First-principles data

## GdTiC2 in R-3m
DFT-PBE results
theoretical VBM–CBM gap: 0.00 eV

## VTl3I6 in R3, no. 146
r²SCAN+U+rVV10 results
theoretical VBM–CBM gap: 0.70 eV

## Cs2SiSe3 in C2/m, no. 12
hybrid DFT (HSE06) results
theoretical VBM–CBM gap: 3.15 eV

## Hf4SrO9 in I-4, no. 82
DD-r²SCANH with spin-orbit coupling results
theoretical VBM–CBM gap: 6.63 eV

## NpCsO4 in P4/mmm, no. 123
DFT (r2SCAN) results
theoretical VBM–CBM gap: 1.01 eV

## Mn2O3(OH) in P21
r²SCAN+U+rVV10 results
theoretical VBM–CBM gap: 0.00 eV

## PtMg3O5 in C2/m, no. 12
hybrid DFT (HSE06) results
theoretical VBM–CBM gap: 3.93 eV

## Ru2ScB2 in I4/mmm, no. 139
DFT (r2SCAN) results
theoretical VBM–CBM gap: 0.00 eV